When Hf₃O₄ (#187) is calculated with r2SCAN, the ρ_calc is 9.04 g/cm^3, the formation energy with respect to competing phases is 330 meV/atom, the cohesive energy Ec is 7.29 eV atom⁻¹ and the density of states at the Fermi energy is 0.21 per eV per atom.

We ran r2SCAN on B₄Co₄LaTh(031) surface (#65) (treated as non-magnetic) and found that its surface energy per unit area is 2.12 J/m2.

We ran r2SCAN on CaN₁₂NaNi₂Ti₈ (#12) and found that its mean atomic volume is 10.3 Å³ per atom.

When Tb6Al3Sb (Pmc21) is calculated with r2SCAN, the mean atomic volume is 27.1 Å³ per atom.

When AgSnF₅·H₂O(101) surface (#7) is calculated with r2SCAN, the surface energy per unit area is 0.28 J/m2.

When AsFeSn (#59) is calculated with r2SCAN+rVV10, the mean atomic volume is 20.2 Å³ per atom.

When AlGeMn₄ (#38) is calculated with r2SCAN, the incompressibility is 93 GPa.

We ran r2SCAN+rVV10 on AsBaFMg (#129) and found that its ρ_calc is 4.64 g/cm^3, its formation energy with respect to competing phases is -39 meV/atom and its cohesive energy Ec is 4.34 eV atom⁻¹.

We ran r2SCAN on O₄PdRu₂ (#10) and found that its ρ_calc is 6.55 g/cm^3, its formation energy with respect to competing phases is 300 meV/atom, its cohesive energy Ec is 4.73 eV atom⁻¹ and its density of states at the Fermi energy is 0.48 per eV per atom.

When Ag2MgSiS4 (I-42m) is calculated with r2SCAN, the rigidity modulus is 18 GPa and the Young's modulus is 49 GPa.

We ran HSE06 on MgBe3O4 (Pmn21) and found that its Young's modulus calculated with HSE06 is 274 GPa, its HSE06 shear modulus G is 108 GPa, its bulk modulus calculated with the HSE06 hybrid functional is 193 GPa and its E/ρ is 90.0 GPa cm³/g.

When IrMnNiScY (#62) is calculated with r2SCAN, the enthalpy of formation is -0.59 eV atom⁻¹.

We ran diffusion Monte Carlo on cohesion (with LDA's fixed nodes) on aluminum arsenate (#152) and found that its diffusion Monte Carlo cohesive energy is 5.21 eV atom⁻¹.

We ran r2SCAN on the (110) surface of NbWMn2 (Fm-3m) (no spin) and found that its surface energy per unit area is 2.75 J/m2.

We ran LDA on GaIr₂Mn (#225) and found that its GBT spin-spiral twist rate is 0 ° per nm.

We ran r2SCAN on AlCuHg₂S₄ (#82) and found that its rigidity modulus is 24 GPa and its Young's modulus is 64 GPa.